Computed values

| formula | system | theory | remark | shortest bond from adsorbate N to surface Ti [Å] |
|---|---|---|---|---|
| MeNH2 adsorbed on bare TiN(100) | not dissociated, surface concentration 0.86E14 cm-2 | vdW-DF2 | the program warned about an electronic state | 2.35 |